First-principles data

formula, symmetry, case, functional, remark, result
Pd3PtMg2, "Cmmm, no. 65", -, DFT-PBEsol, -, density of states within about 0.2 eV of the Fermi level 0.473 states/eV per atom
CuIrRu, -, "(101) film, approx. thickness 10 Å, Ni instead of the outermost Cu", DFT-PBEsol, -, density of states within about 0.2 eV of the Fermi level 1.098 states/eV per atom
YScAuAg, F-43m, -, DFT-HSE06, -, density of states within about 0.2 eV of the Fermi level 0.544 states/eV per atom; mean Fermi velocity 5.742 10⁵ m/s
GaCuPdLa, "R3m, no. 160", "(11-20) surface plane, film 8.7 angstroms in thickness", DFT-r2SCAN, -, density of states within about 0.2 eV of the Fermi level 0.710 states/eV per atom
Zr3Se4, "C2/m, no. 12", -, vdW-DF3-opt2, -, density of states within about 0.2 eV of the Fermi level 0.585 states/eV per atom
In3CuCo, "P3m1, no. 156", -, DFT-r2SCAN, -, density of states within about 0.2 eV of the Fermi level 0.361 states/eV per atom
Al2Ba3GeSi, -, "(100) film, thickness t ≈ 11 Å (ordered-cell indices), Cd substitution at the outermost Al sites", DFT-r2SCAN, -, density of states within about 0.2 eV of the Fermi level 0.704 states/eV per atom
AlPd4YMg2, "R-3m, no. 166", -, HISS, -, density of states within about 0.2 eV of the Fermi level 0.312 states/eV per atom
Zn4Pt5Mg, "P4/mmm, no. 123", "(101) surface plane, film 8.5 angstroms in thickness", DFT-HSE06, -, density of states within about 0.2 eV of the Fermi level 0.217 states/eV per atom
Zr2NbTe6, C2/m, "sheet, 1 layer", vdW-DF2, -, density of states within about 0.2 eV of the Fermi level 0.642 states/eV per atom
Sn2Ni4Ca, "I4/mcm, no. 140", "(101) surface plane, film 5.4 angstroms in thickness", DFT-HSE06, -, density of states within about 0.2 eV of the Fermi level 0.366 states/eV per atom
InPt2Sr2, "C2/c, no. 15", "(010) surface plane, film 8.9 angstroms in thickness", vdW-DF2, -, density of states within about 0.2 eV of the Fermi level 0.446 states/eV per atom
Al2MnCr, "P4mm, no. 99", "(110) surface plane, film 6.1 angstroms in thickness", DFT-PBEsol, -, density of states within about 0.2 eV of the Fermi level 0.367 states/eV per atom
Sn3Co2, "P63/mmc, no. 194", "(0001) surface plane, film 6.3 angstroms in thickness", DFT-HSE06, doubtful, density of states within about 0.2 eV of the Fermi level 0.309 states/eV per atom
Ga2PdPtLa, "P4/nmm, no. 129", "(100) surface plane, film 4.3 angstroms in thickness", mBEEF, doubtful, density of states within about 0.2 eV of the Fermi level 0.583 states/eV per atom
GaNb4C2P, "P-6m2, no. 187", "(11-20) surface plane, film 8.0 angstroms in thickness", rev-vdW-DF2, -, density of states within about 0.2 eV of the Fermi level 0.668 states/eV per atom